First-principles data

* the gas-phase reaction MoOCl2 → MoOCl + Cl: CCSD(T)//PBE0-D3(BJ) enthalpy of reaction at 298 K 417.2 kJ/mol
* the aqueous conversion of [Ce(OH)2(H2O)5]⁺ (capped octahedral, doublet) to [Ce(OH)2(H2O)4]⁺ (octahedral, doublet), balanced by liquid water: ωB97M-V/SMD//B3LYP-D4 with 12 explicit outer waters and a learned potential's vibrations (remark: not checked against measurements; unsure by about 10 kJ/mol) ΔG° at 25 °C 9.0 kJ/mol
* amorphous Al2O3 surface with an OH density of 7.2 nm⁻², inhibitor layer of benzenethiol (bound by PhSH + OH* → C6H5S* + H2O), 1.11 nm² cell: r2SCAN+rVV10 (remark: this method missed its lab check on layers' densities and losses; one patch of a glass that a learned potential made; the slab has a lower form) stepwise reaction energy per added molecule for a coverage increase from 0 to 0.9 molecules/nm² -0.19 eV, stepwise reaction energy per added molecule for a coverage increase from 0.9 to 1.8 molecules/nm² -0.07 eV
* clean W(110) surface, reaction [C4H7O]* + HfI4 → I* + [C4H7O]HfI3* at a full inhibitor layer of butanal (bound by butanal → C4H7O* + ½ H2; 4.0 per nm²), 1.48 nm² cell: rev-vdW-DF2//r2SCAN+rVV10 (remark: not checked against measurements; the top may be a constrained point on the way into the layer) transition-state energy relative to the separated reactants 0.13 eV
* the gas-phase dissociation SiMe2Et⁺ → SiMeEt + CH3⁺: ωB97M-V//ωB97X-D3(BJ) (remark: not checked against measurements) fragmentation energy at 0 K 6.33 eV
* SiO2 on (111)-oriented Si, Si dangling bond (backed by three Si, a centre of the Pb family) near the interface, 0.8 Å into the Si from interface 2: HSE06 hybrid DFT (remark: one site in one model; this method failed its lab check) vertical transition level relative to the Si valence band maximum, q = 0 → -1 1.34 eV, reorganization energy in the final charge state, q = 0 → -1 0.39 eV, vertical transition level relative to the Si valence band maximum, q = -1 → 0 0.45 eV, reorganization energy in the final charge state, q = -1 → 0 0.51 eV, mass-weighted distortion ΔQ (0/-1) 3.1 amu^½ Å
* gas-phase dissociative ionization e⁻ + Ti(NH2)3(NMe2) → Ti(NH2)2(NMe2) + NH2⁺ + 2 e⁻: ωB97M-V//ωB97X-D3(BJ) (remark: not checked against measurements) thermochemical threshold at 0 K 14.68 eV
* isolated slab with 6 metal-atom layers built from bulk P21/c HfO2 in the (001) orientation, at +3% biaxial strain, bare: r2SCAN+rVV10 (remark: this method missed its lab check) relative change in interlayer spacing from the bulk value for cation layers 1 and 2 (layer 1 at the surface, mean of the two faces) 5.4 %, relative change in interlayer spacing from the bulk value for cation layers 2 and 3 (layer 1 at the surface, mean of the two faces) 1.8 %, relative change in interlayer spacing from the bulk value for cation layers 3 and 4 (layer 1 at the surface, mean of the two faces) 2.2 %
* aqueous complexation reaction [Fe(NH3)2(H2O)4]2+ + NH3 = [Fe(NH3)3(H2O)3]2+ + H2O: PBE0-D3(BJ)/SMD//B3LYP-D4 with 12 explicit outer waters (remark: the same calculation in ωB97M-V/SMD missed its lab check; the method's mean absolute error on like measurements is 2.2 log units) log10 of the complex formation constant at 25 °C 3.5
* Ge-doped tetragonal ZrO2 (P42/nmc) with 6.25% of the cation sites substituted, clamped to the polar phase's (001) plane at 0% biaxial strain, in its own lowest orientation, one quasi-random Zr30Ge2O64 cell: DFT-LDA (remark: the same calculation in r2SCAN+rVV10 missed its lab check) mean strain-clamped static permittivity, electronic plus ionic 38.3, static permittivity normal to the film at fixed strain, with its fourfold axis in the film's plane 47.1, smallest principal static relative permittivity, strain-clamped 19.6, intermediate principal low-frequency dielectric constant at constant strain, ionic plus electronic 46.2, largest principal static dielectric constant at fixed strain 49.2
* CH2NC(ads) on Ni(111): RPBE//rev-vdW-DF2 (remark: the same calculation in rev-vdW-DF2 missed its lab check) E_form (ref. CH4(g), NH3(g), H2(g)) 3.94 eV
* amorphous In-Zn oxide (In:Zn = 1:2), O atom (bonded to 2 In and 1 Zn; 3.66 Å from the defect) at an O vacancy holding two H (charge 0; as two H on metals; the missing O was bonded to 4 In; nearest metals In at 2.3 Å, In at 2.6 Å, In at 2.6 Å, In at 2.8 Å and Zn at 3.0 Å): HSE06 on r2SCAN geometries (remark: such values missed their lab check; a learned potential made the glass) electric quadrupole coupling constant C_Q of the O-17 nucleus 3.82 MHz